amorphous InGaZnO4 with a low mass density of 5.24 g cm⁻³, In atom (neighbours O at 2.11, 2.13, 2.19, 2.41 and 2.41 Å; H at 1.92 Å; nearest metal Ga at 2.97 Å; 1.92 Å from the defect) at an O vacancy holding two H (charge 0; as two H on metals; the missing O was bonded to 2 In and 2 Zn; nearest metals Zn at 2.1 Å, In at 2.2 Å, Zn at 2.6 Å, In at 3.2 Å and Ga at 3.4 Å); r2SCAN (remark: such values missed their lab check, which had only other elements; a learned potential made the glass; includes a lasting rearrangement of the glass; the sign means little, as η is near 1); C_Q(¹¹⁵In): 215 MHz; asymmetry parameter of the nuclear quadrupole interaction: 0.97
amorphous In-Ga-Zn oxide (In:Ga:Zn = 2:1:1), In atom (bonded to 5 O; 3.33 Å from the defect) at interstitial H (charge -1; as H on metal; nearest metals In at 1.9 Å, In at 2.0 Å, Ga at 3.2 Å, Ga at 3.3 Å and In at 3.3 Å); r2SCAN (remark: such values missed their lab check, which had only other elements; a learned potential made the glass; usually not the lowest form at this charge); C_Q(¹¹⁵In): -73 MHz; asymmetry parameter of the nuclear quadrupole interaction: 0.89